r²SCAN+U predicts that Ba4Mn4SiO3(PO4)(P2O7)3 in P1 (remark: the magnetic order is undecided) has a net moment of 0.20 μB/atom.
r²SCAN+rVV10 gives rhombohedral Bi1 Cl1 O1 in R-3m a net moment of 0.00 μB/atom.
r²SCANh gives monoclinic Cu5 In1 Se8 Si2 in C2 an energy of formation of -0.46 eV/atom.
r²SCAN+rVV10 predicts that the (100) face of cubic Cd30 S8 Se24 Sn1 in P-43m has a surface energy of 0.70 J/m2.
DFT-r2SCAN predicts that the (2-1-11) face of trigonal Cu2 Mg12 Zn7 in P-3 has a surface energy of 0.80 J/m2.
r²SCAN+rVV10 predicts that trigonal Ba1 Hf4 Sc2 Se12 in P-31m has a density of 5.98 g/cm³, an energy above competing phases of 19 meV/atom and a cohesive energy of 5.42 eV/atom.
r²SCAN+rVV10 predicts that trigonal Ga2 Ge1 Te2 in P3m1 has a bulk modulus of 30 GPa.
DFT-r2SCAN gives monoclinic B6 Ga1 in C2/m a mean surface energy of the equilibrium shape of 1.06 J/m², a share of the equilibrium shape on its main form of face of 53 %, a flatness of the equilibrium shape of 2.19, an elongation of the equilibrium shape of 1.02, a sphericity of the equilibrium shape of 0.79 and a formation energy of a 5 nm particle of 0.170 eV per atom.
DFT-r2SCAN predicts that Tl2Ni2O7 in Fd-3m has a net moment of 0.00 μB/atom.
DFT-PBEsol predicts that the (010) face of triclinic In1 P3 Pt1 Si4 in P1 has a surface energy of 0.86 J/m2.
r²SCANh gives triclinic Ag1 O3 Rh1 in P-1 (remark: the magnetic order is undecided) a largest atomic moment of 0.66 μB and a magnetisation of 0.00 T.
the study of a defect (r²SCAN, against HSE06's band edges, with one trapped carrier's self-interaction removed) gives the point defect Ca_Dy in rhombohedral Dy3 Se6 Y1 in R3 a defect's formation energy in mid-gap, under the growth that favours it of -0.07 eV.
the study of a defect (r²SCAN, against HSE06's band edges) gives the point defect H_i in monoclinic Al3 Cd2 Cu3 Se2 Te6 in P2 a defect's formation energy in mid-gap, under the growth that favours it of 1.67 eV.
r²SCAN+rVV10 gives monoclinic Gd2 O10 Rb5 Sc3 in C2/m a largest atomic moment of 6.85 μB, a magnetisation of 0.00 T and a lead of parallel spins over the best other order of -1 meV per magnetic atom.
DFT-r2SCAN predicts that garnet-type Ca3Dy2Ge3O12 has a bulk modulus of 117 GPa.
r²SCAN+rVV10 gives the (121) face of orthorhombic F8 Na1 O4 Rb4 V1 W1 in Pmm2 a surface energy of 0.39 J/m2.
In the lab, Ca1 O1 (phase not stated) shows an electron mass of 0.5 m_e (700 K, Hall mobility). r²SCAN, without spin-orbit coupling, over all directions gives orthorhombic Ca1 O1 in Cmcm a mean electron mass of 0.57 m_e.
r²SCAN+rVV10 gives monoclinic Cs2 Hf9 N12 in P21/c a volume of 14.8 Å³/atom.
DFT-r2SCAN gives monoclinic O16 Ta1 Tl2 V5 in Pm a volume of 14.2 Å³/atom.
DFT-r2SCAN predicts that hexagonal B5 Be1 Ta3 in P-62m has an energy of formation of -0.72 eV/atom.
the study of doping limits (r²SCAN+rVV10, against HSE06's band edges) gives orthorhombic As1 Cu1 S2 in Pnma a p-type doping limit above the valence-band top of -0.39 eV and a n-type doping limit below the conduction-band bottom of 0.59 eV.
r²SCAN+rVV10 gives Mg2TeSe in I-42d a bulk modulus of 44 GPa.
r²SCAN+rVV10 gives monoclinic Ba2 F5 Tl1 in Cm a net moment of 0.00 μB/atom.
r²SCAN+rVV10 gives the (010) face of monoclinic Na1 Nb1 S6 in Cc a surface energy of 0.32 J/m2.